Computed values

| formula | system | theory | remark | result |
|---|---|---|---|---|
| HCN on Si-precovered (7.9 nm⁻²), Si-terminated TaSi$_2$(10$\bar{1}$2) | 1.53 nm² cell | optB88-vdW//rev-vdW-DF2 | the same calculation in rev-vdW-DF2 missed its lab check on clean surfaces | adsorption energy E$_{ads}$ (negative = bound) -1.47 eV; adsorption energy difference from the bare surface (positive if weaker) 0.56 eV |
| O$_2$ on the bare (001) surface of anatase TiO$_2$ | coverage 0.78 per nm², intact | HSE06-D3//r2SCAN+rVV10 | not checked against measurements; the real surface's reconstruction is left out; the surface is metastable, as it has a lower form | adsorption energy (negative if bound) -0.12 eV |
| HCOOH on C$_2$H$_5$-precovered Ru(10$\bar{1}$5) (5.9 C$_2$H$_5$/nm²) | 1.35 nm² cell | r2SCAN+rVV10//rev-vdW-DF2 | the same calculation in rev-vdW-DF2 missed its lab check on clean surfaces; the layer rearranges into a higher form than its reference, and a lower one may exist; the layer has a lower arrangement that the search missed; the search may have missed a lower arrangement of the layer | adsorption energy E$_{ads}$ (negative = bound) -0.68 eV |
| HCHO adsorbed on Al-terminated D023-ZrAl3(110) | - | optB88-vdW//rev-vdW-DF2 | the same calculation in rev-vdW-DF2 missed its lab check | adsorption energy E$_{ads}$ (negative = bound) -1.93 eV; ΔE$_f$ (vs. CH$_4$(g), H$_2$O(g), H$_2$(g)) 0.33 eV |
| AsH$_3$ on OH-terminated hexagonal La$_2$O$_3$(0001) with 10.0 OH per square nanometre | coverage 0.83 per nm², intact | RPBE-D3//r2SCAN+rVV10 | not checked against measurements; one of several forms of this termination; the surface is metastable, as it has a lower form; a bond of the surface opens | adsorption energy (negative if bound) -0.37 eV |
| H2O adsorbed on Mo(321) precovered with 7.2 Br per nm² | 1.11 nm² cell | rev-vdW-DF2 | this method missed its lab check on clean surfaces | adsorption energy E$_{ads}$ (negative = bound) -0.70 eV; adsorption energy difference from the bare surface (positive if weaker) 0.16 eV |
| Si2H6 adsorbed on Si-terminated MnP-type RhSi(011) (axes b < a < c) precovered with 4.4 CH2CHCH2 per nm² | 1.58 nm² cell | r2SCAN+rVV10//rev-vdW-DF2 | the same calculation in rev-vdW-DF2 missed its lab check on clean surfaces; an adsorbed state may be short-lived | adsorption energy E$_{ads}$ (negative = bound) -0.37 eV |
| SiH2(NHtBu)2 adsorbed on bare Cu2O(111) | coverage 0.81 per nm², intact | RPBE-D3//r2SCAN+rVV10 | not checked against measurements; at best metastable, as a reacted form is lower in r2SCAN+rVV10 | adsorption energy (negative if bound) -2.35 eV |
| atomic Cl on AlCl-precovered Rh(111) (9.9 AlCl/nm²) | 1.01 nm² cell | rev-vdW-DF2 | this method missed its lab check on clean surfaces; the layer rearranges into a higher form than its reference, and a lower one may exist | adsorption energy E$_{ads}$ (negative = bound) -1.66 eV; adsorption energy difference from the bare surface (positive if weaker) 1.95 eV |
| AlMe2(OiPr) adsorbed on fluorinated bixbyite Y2O3(111), with 3.1 bridging F per nm² | coverage 0.52 per nm², intact | rev-vdW-DF2//r2SCAN+rVV10 | not checked against measurements; counts from the monomer, though the vapour can be largely dimers | adsorption energy (negative if bound) -2.94 eV |
| Al(CH$_3$CH(CH$_2$)CH$_3$)F$_2$/RuAl(110) (Al/Ru-terminated) | - | optB88-vdW//rev-vdW-DF2 | the same calculation in rev-vdW-DF2 missed its lab check | adsorption energy E$_{ads}$ (negative = bound) -1.90 eV; E$_f$ (vs. Al(s), CH$_4$(g), HF(g), H$_2$(g)) -2.32 eV |
| CH$_3$ on Al/Ni-terminated NiAl(110) with 3.2 preadsorbed PF$_3$ per nm² | 0.94 nm² cell | rev-vdW-DF2 | this method missed its lab check on clean surfaces | adsorption energy E$_{ads}$ (negative = bound) -1.75 eV; adsorption energy difference from the bare surface (positive if weaker) -0.07 eV |